| Crystal | Functional | Remark | Harmonic ΔG_ads at 200 °C, 10 Pa [eV] | Harmonic ΔG_ads at 300 °C, 10 Pa [eV] | Harmonic ΔG_ads at 400 °C, 10 Pa [eV] |
|---|---|---|---|---|---|
| TaF4 adsorbed on Si-terminated TaSi2(10-12) | r²SCAN+rVV10//rev-vdW-DF2 | the same calculation in rev-vdW-DF2 missed its lab check on binding energies | -1.15 | -0.88 | -0.61 |